[r2SCAN ΔSCF on r2SCAN+rVV10 geometries] Si(100)-(2×1):F with F–Si–Si–F dimers, Sn atom (bonded to 4 N) of intact adsorbed Sn(NMe2)4, coverage = 0.85/nm2 (remark: not checked against measurements; at best metastable, as a reacted form is lower): initial-state part of the Sn 3d5/2 shift (relative to Sn bonded to 4 N in gaseous Sn(NMe2)4) = 2.51 eV